Computed values

compound, space group, case, theory, result
trigonal Al₂InAs₂Sb, P3m1, "Se incorporated on the Sb sublattice (Se_Sb), Se doping level: 25%", r²SCAN, unit-cell parameter a 4.195 Å; lattice parameter c 10.37 Å; average bond length at the dopant site (4 nearest neighbors) 2.675 Å; ΔV_atom/V_atom -1.248 %
tetragonal HfTiCN, P4/mmm, -, PBEsol, unit-cell parameter a 3.152 Å; lattice parameter c 4.369 Å
trigonal Ga₅BAs₆, P3m1, -, PBEsol, unit-cell parameter a 3.929 Å; lattice parameter c 19.28 Å
trigonal lutetium gallium oxide (LuGaO₃), P3m1, "at a (0001) biaxial strain of -3.6%, indices referred to the ordered structure's axes", PBEsol, unit-cell parameter a 3.184 Å; lattice parameter c 6.752 Å